Calculated properties

Task: estimate the r²SCAN+rVV10 result for Cs2AgBr2F2 (Cmce).
Answer: total magnetic moment per atom 0.0 μ_B/atom